When the (210) surface of Co2Rh (space group Fd-3m) is calculated with r²SCAN, the surface energy per unit area is 2.5 J/m2. We ran r2SCAN+rVV10 on a (011̄2)-oriented LiZnIn₃Bi₄ surface (space group P3m1) and found that its surface energy per unit area is 0.4 J/m2. When a (101̄1)-oriented HfNbMn₄ surface (space group P6₃mc) is calculated with r²SCAN, the surface energy per unit area is 2.3 J/m2. We ran r²SCAN on a (001)-oriented Na₂CN₂ surface (space group C2/m) and found that its surface energy per unit area is 0.4 J/m2. We ran r²SCAN on a (010)-oriented PtHg surface (space group C2/m) and found that its surface energy per unit area is 0.8 J/m2. When a (001)-oriented α-MoSi₂ surface (space group I4/mmm) is calculated with r²SCAN, the surface energy per unit area is 2.5 J/m2. When a (0001)-oriented Cs₂RbK₆P₃ surface (space group P3̄m1) is calculated with r²SCAN, the surface energy per unit area is 0.2 J/m2. When a (101̄)-oriented La₂CuNiO₅ surface (space group P2/c) is calculated with r2SCAN+U, the surface energy per unit area is 0.9 J/m2. We ran r²SCAN on a (102̄)-oriented V₂Fe₂C₃ surface (space group C2/m) and found that its surface energy per unit area is 1.6 J/m2. We ran r²SCAN on a (110)-oriented Mg₃Fe₁₂Ni₈B₆ surface (space group Fm3̄m) and found that its surface energy per unit area is 2.3 J/m2. We ran r2SCAN+rVV10 on a (114)-oriented Cu₃GaTe₄ surface (space group I4̄2m) and found that its surface energy per unit area is 0.6 J/m2. We ran r2SCAN+rVV10 on the (0001) surface of K7Ti8Te16 (space group R-3m) and found that its surface energy per unit area is 0.4 J/m2.